1. Sc5 Zn3 (P4/mmm, #123): DFT-r2SCAN states at the Fermi level per eV per atom of its element (Sc 3d) 0.81, states at the Fermi level per eV per atom of its element (Zn 3d) 0.014
2. YHf2B6 (P6/mmm): DFT-r2SCAN field gradient Vzz (B) -0.32 ×10²¹ V/m², field gradient's asymmetry (B) 0.25, quadrupole coupling size (B) 0.318 MHz, highest NQR line (B) 0.161 MHz